formula & space group & system & theory & remark & result \\
\hline
rubidium copper selenide (Rb3Cu8Se6) & C2/m & r2SCAN structure, axes b < c < a & r2SCAN + Boltzmann transport with a constant mean free path & this method missed its lab check; so anisotropic that a polycrystal's value can lie far from the mean & orientationally averaged weak-field ordinary Hall coefficient at 295 K 6.09 ×10⁻¹⁰ m³/C \\
β-Si3N4 & - & Mg_{Si} defect, net spin 1 μB at charge -1 and 0 μB at charge -2 & DD-r2SCAN & - & (-/2-) CTL above the VBM 2.00 eV; (-/2-) CTL below the CBM 4.95 eV \\
dissociative electron attachment to gas-phase SnCl2(AsH3) giving SnCl(AsH3)⁻ (a weakly bound complex of fragments) + Cl & - & - & ωB97M-V//ωB97X-D3(BJ) & not checked against measurements & thermodynamic energy threshold E_thr at 0 K 2.75 eV \\
rhombohedral YOF & - & P_{F} defect & r2SCAN with HSE06 band edges & - & zero-phonon line for hole capture in charge state 0 3.34 eV; relaxation energy for hole capture in charge state 0 1.09 eV; mean phonon energy ħω for hole capture at q = 0 58 meV; lower-bound estimate of the Huang–Rhys parameter S for hole trapping in charge state 0 18.6; classical hole capture barrier (q = 0) 1.16 eV; photoluminescence linewidth at 300 K for recombination of a valence-band hole with the defect in charge state 0 0.66 eV \\
clean Cu(111) & - & inhibitor layer of acetone (bound by acetone → C3H5O* + ½ H2), 1.48 nm² cell & rev-vdW-DF2//r2SCAN+rVV10 & r2SCAN+rVV10 missed its lab check on layers' densities and losses; the full layer is unfavourable at 200 °C and 100 Pa & θ_sat, until sites run out or further molecules gain over 0.5 eV less than the first 4.7 molecules per nm² \\
K adatom on free-standing graphene with a divacancy having 4 edge C atoms substituted by O & - & - & RPBE on r2SCAN+rVV10 geometries & not checked against measurements & penetration barrier through the sheet from the landing site 3.43 eV \\
vitreous Zn2SiO4 & - & reaction Si-O + HF → Si-F + H-O of one molecule with one Si-O bond, at one 1.64 Å bond picked for a low transition state, with the attacked Si bonded to 4 O, and the leaving O to 1 Si and 2 Zn at angles of 108° and 125° to the bond & PBE0-D3(BJ) on r2SCAN+rVV10 geometries & not checked against measurements; a learned potential made the glass; other bonds change too; the search is unsure in glasses with a metal; the molecule is no longer intact at the start; includes a lasting rearrangement of the glass & energy of the unreacted molecule adjacent to the bond vs. the isolated molecule and guest-free glass -0.83 eV \\
reaction Rh(cod)* + O* → Rh* + cyclo[CH(O)CH2CH2CHCHCH2CH2CH]* on Rh(211) & - & cod: 1,5-cyclooctadiene & harmonic transition-state theory on rev-vdW-DF2 & this method missed its lab check on barriers; the saddle has no imaginary mode on a rigid slab; the saddle is only one stage's, and another may be higher; DFT didn't follow the whole path & log10(kf/s⁻¹) at 200 °C, per site at unit coverages -17.2; log10(kf/s⁻¹) at 300 °C, per site at unit coverages -12.2; log10(kf/s⁻¹) at 400 °C, per site at unit coverages -8.8; base-10 logarithm of the per-site reverse rate constant in s⁻¹ at 300 °C and unit coverages -3.0 \\
intermetallic RhAl & Pm-3m & brittle cleavage parallel to the (100) crystallographic plane, with a stepped cut in a cell of 4.21 × 4.21 Å & PBEsol on rescaled r2SCAN geometries & not checked against measurements; may be of another magnetic state & work of cleavage into two relaxed surfaces with the energetically most favourable structure found at the r2SCAN level 5.05 J/m² \\
amorphous 2:2:1 indium-gallium-zinc oxide & - & In atom (bonded to 6 O; 3.38 Å from the defect) at interstitial H (charge -1; as a hydroxyl; nearest metals Ga at 2.3 Å, In at 2.6 Å, In at 2.7 Å, Ga at 2.7 Å and In at 2.9 Å) & r²SCAN & such values missed their lab check, which had only other elements; a learned potential made the glass; the structure isn't a minimum in HSE06; metals trap two of the electrons, and in HSE06 such forms are almost never as stable as charge +1 & C_Q(¹¹⁵In) 149 MHz; quadrupolar asymmetry parameter ηQ 0.33 \\
gas-phase ligand exchange between ScCl3 and SiH2I2 to form ScCl2I and SiH2ClI & - & - & ωB97M-V//ωB97X-D3(BJ) & not checked against measurements & ΔH‡ (298 K, singlet path, vs. separated reactants) 13.2 kJ/mol \\
layered hexagonal GaN doped with 8.33 cat% Gd, held flat & - & clamped to the wurtzite phase's (0001) plane at +1% biaxial strain, one quasi-random Ga44Gd4N48 cell & LDA & not checked against measurements & a lattice parameter 3.241 Å; c lattice parameter 4.956 Å \\
gaseous GeH & - & name: germylidyne radical & ωB97X-D3(BJ) & - & vibrational zero-point energy 0.121 eV; harmonic frequency ωe 1946 cm^-1 \\
ZrO2:Be (Pca2₁, 3.12% cation-site substitution, 1.56% of O sites vacant for charge balance) & - & stress-free, one quasi-random Zr31BeO63 cell, uniform polarization reversal through the tetragonal structure & r²SCAN & the same calculation in r2SCAN+rVV10 missed its lab check; real films switch at far lower fields & homogeneous-switching coercive field from the path's steepest slope, forward 8.4 MV/cm; intrinsic Ec from the steepest slope of the path (backward) 17.7 MV/cm \\
AlMe3 adsorbed on GaN(0001), with H on three in four of the top Ga atoms & - & coverage 0.95 per nm², intact & RPBE-D3//r2SCAN+rVV10 & not checked against measurements; the slab has an unscreened polarization field; counts from the monomer, though the vapour can be largely dimers; a bond of the surface opens & E_ads (negative for stable adsorption) -1.21 eV \\
Hf-substituted perovskite SrTiO3 (1 Hf on Ti sites per 4 formula units) & - & (001) film at +1% biaxial strain, space group P1 & HSE06 on r2SCAN+rVV10 geometries & not checked against measurements; for one orientation of the dopants & computed band gap 4.04 eV \\
gas-phase reaction AlH2(SiMe3) → AlH + SiHMe3 & - & - & ωB97M(2)//PBE0-D3(BJ) & not checked against measurements & enthalpy of activation at 298 K (one step) 161.7 kJ/mol \\
SiCl4 adsorbed on fluorinated anatase TiO2(101), with 5.2 terminal F and 5.2 bridging F per nm² & - & coverage 0.86 per nm², intact & r2SCAN+rVV10 & - & minimum nonbonded Cl(ads)···Ti(surf) distance 4.16 Å; largest change in silicon-chlorine bond length on adsorption 0.004 Å \\
gaseous Ta(GeH3)Cl4 & - & name: tetrachloro(germyl)tantalum & binary-encounter-Bethe (BEB) theory on Hartree-Fock orbitals with an ωB97M-V threshold & not checked against measurements; Hartree-Fock's electronic state may differ from DFT's & 10 eV total electron ionisation (EI) cross-section 0.0752 Å²; 12 eV total electron ionisation (EI) cross-section 0.428 Å²; 15 eV total electron ionisation (EI) cross-section 2.19 Å²; 20 eV total electron ionisation (EI) cross-section 7.31 Å²; 30 eV total electron ionisation (EI) cross-section 14.0 Å²; 50 eV total electron ionisation (EI) cross-section 19.1 Å² \\
bare α-Al2O3(0001) & - & surface O atom (bonded to H and 3 Al; donating an H bond to O; 0.1 Å below the adsorbate-free surface's top heavy atom) beside reacted hexafluoroacetylacetone (enol) (split into C5HF6O2 (on Al) and H (on O)), coverage 0.73 per nm² & r2SCAN on r2SCAN+rVV10 geometries & other products may be lower & Bader charge on O in the ground state -1.53 e; Bader charge of O with the core hole (hole charge included) -0.97 e \\
the aqueous cleavage of the Si-O bond of SiH2(OSiH3)-OSiH3 (a cluster model of hydrogen silsesquioxane) by HF with H3O⁺ & - & 3 further explicit waters, etchant at 1 mol/L, its parts already together, associative path & ωB97M-V/SMD//B3LYP-D4 & this method missed its lab check & ΔGRC relative to isolated reactants (T = 25 °C) 39.1 kJ/mol; Gibbs free energy of the first transition state (Si-F bond formation and 2 H transfers) relative to the separated reactants at 25 °C 65.6 kJ/mol; Gibbs free energy at 25 °C of adduct intermediate Int1 referenced to the infinitely separated reactants 58.3 kJ/mol; ΔG of the second intermediate vs. separated reactants (adduct, 25 °C) 35.5 kJ/mol; relative Gibbs energy of transition state 3 (Si-O cleavage and 3 H transfers, separated reactants = 0, 25 °C) 63.2 kJ/mol; ΔG of the product complex vs. separated reactants (25 °C) 20.9 kJ/mol \\
bare CoSi2(111), ending in a Si-Co-Si trilayer & - & surface Co atom (bonded to 7 Si, and to Al of the adsorbate; 0.6 Å below the adsorbate-free surface's top heavy atom; one of 2 alike) beside reacted AlHMe2 (split into CH3Al (on Co and Si), H (on Co and Si) and CH3 (on Si)), coverage 0.91 per nm² & RPBE ΔSCF on r2SCAN+rVV10 geometries & its lab check passed, but had no case like this; other products may be lower & Co 2p3/2 BE shift from the substrate signal -0.27 eV \\
the gas-phase dissociative ionization e⁻ + MgMe(OH) → MgMe + OH⁺ + 2 e⁻ & - & - & r2SCAN-D4//ωB97X-D3(BJ) & not checked against measurements & thermodynamic energy threshold E_thr at 0 K 17.54 eV \\
gas-phase reaction GaH3(NCMe) → GaH3 + MeCN & - & NCMe: acetonitrile & PBE0-D3(BJ) & this method missed its lab check & bond dissociation enthalpy, ΔH_298 58.3 kJ/mol; entropy of reaction at 298 K and 1 bar 118 J/(mol K) \\